First-principles data

## bare Ru(0001) as against amorphous SiO2 with 4.1 × 10¹⁴ OH/cm², initial uptake of MoCl5 after the inhibitor butylphosphonic acid (100 Pa; a layer with a one-molecule gap in each cell wherever it stays), 10 Pa precursor partial pressure
transition-state theory on rev-vdW-DF2//r²SCAN+rVV10 (no better than guessing on published processes) results
remark: this method missed its lab check on sticking probabilities; first steps on ideal surfaces, not a film's selectivity; one patch of a glass that a learned potential made; the limits are for a further step that takes 1 s or no time; the slab has a lower form; this approach missed its lab check on selectivity
lower limit of log10 of the uptake rate on Ru(0001) over that on SiO2 (250 °C): -1.2
upper limit of log10 of the uptake rate on Ru(0001) over that on SiO2 (250 °C): 0.9